First-principles data

monoclinic Ag₂Te₂S [C2/m], uniaxial strain ε = +3% along [010]; PET-OMat-S (machine-learned potential); energy relative to the unstrained cell 2.248 meV/atom; uniaxial stress, positive in tension 0.816 GPa
orthorhombic GaAlSe₃ [Cmc2₁], uniaxial strain ε = +1% along [001]; PET-OMat-S+D3(BJ) (machine-learned potential); energy relative to the unstrained cell 0.735 meV/atom; uniaxial stress, positive in tension 1.010 GPa
C11b Cr2Al [I4/mmm], -1% uniaxial strain along [100]; PET-MAD-S 1.6 (machine-learned potential); energy relative to the unstrained cell 0.938 meV/atom; uniaxial stress, positive in tension -2.382 GPa
tetragonal Ag₃PS₄ [I-42m], -3% isotropic strain within the (001) plane; SCAN+rVV10; energy relative to the unstrained cell 5.192 meV/atom; mean in-plane stress, positive in tension -1.399 GPa
monoclinic C₂HgN₂Se₂ [P2₁/c], uniaxial strain ε = -2% along [010]; PET-OMAD-S+D3(BJ) (machine-learned potential); energy relative to the unstrained cell 0.389 meV/atom; uniaxial stress, positive in tension -0.342 GPa
monoclinic NbP₂ [C2/m], -3% isotropic strain within the (010) plane; PET-MAD-S 1.6 (machine-learned potential); energy relative to the unstrained cell 36.32 meV/atom; mean in-plane stress, positive in tension -12.66 GPa
triclinic Cs₄Tl₄Te₄SeS [P-1], -2.25% isotropic strain within the (001) plane; GGA-PBEsol; energy relative to the unstrained cell 2.790 meV/atom; mean in-plane stress, positive in tension -0.461 GPa
Na2InBiI6 [R3], -0.5% biaxial strain in the (0001) plane; CHGNet 0.3.0 (machine-learned potential); energy relative to the unstrained cell 0.046 meV/atom; mean in-plane stress, positive in tension -0.033 GPa
monoclinic Cd₄HgS₄Te [Cm], +1.6% isotropic strain within the (001) plane; r²SCAN; energy relative to the unstrained cell 2.308 meV/atom; mean in-plane stress, positive in tension 0.914 GPa
monoclinic Rb₃KCu₂Sb₂ [Pm], -3.6% uniaxial deformation along [100], cell otherwise fixed; PET-OMAD-S (machine-learned potential); energy relative to the unstrained cell 4.035 meV/atom; uniaxial stress, positive in tension -1.073 GPa
cubic ReSTe [F-43m], uniaxial strain ε = -1.5% along [110]; PET-OMAD-S (machine-learned potential); energy relative to the unstrained cell 1.457 meV/atom; uniaxial stress, positive in tension -1.567 GPa
orthorhombic In₂Au₄BiSb [Amm2], uniaxial strain ε = +0.8% along [010]; r²SCAN (remark: doubtful); energy relative to the unstrained cell 0.243 meV/atom
rhombohedral In₆WO₁₂ [R-3], +1.6% isotropic strain within the (10-10) plane; r²SCAN; energy relative to the unstrained cell 4.584 meV/atom; mean in-plane stress, positive in tension 3.840 GPa
rhombohedral RbIBr₂ [R-3m], +2.4% uniaxial deformation along [0001], cell otherwise fixed; r²SCAN; energy relative to the unstrained cell 1.546 meV/atom; uniaxial stress, positive in tension 0.365 GPa
A15 Cr₃Ge, uniaxial strain ε = -0.5% along [111]; MACE-MPA-0 (machine-learned potential); energy relative to the unstrained cell 0.287 meV/atom; uniaxial stress, positive in tension -1.529 GPa
rhombohedral SnGe₆Se₃Te₄ [R3m], -0.75% isotropic strain within the (0001) plane; rev-vdW-DF2; energy relative to the unstrained cell 0.875 meV/atom; mean in-plane stress, positive in tension -0.669 GPa